Computed values

MgN2O3Ta2 [Cmcm] was studied in r2SCAN with independent particles and HSE06's gap, where its high-frequency dielectric constant ε∞ in the independent-particle approximation equals 5.46, its Vd equals 15.6, its polarization-dependent absorption edge shift equals 0.56 eV, its maximum theoretical power conversion efficiency (PCE) of a solar absorber layer 500 nm thick equals 1.9 % and its α(589 nm) equals 0.00 per μm.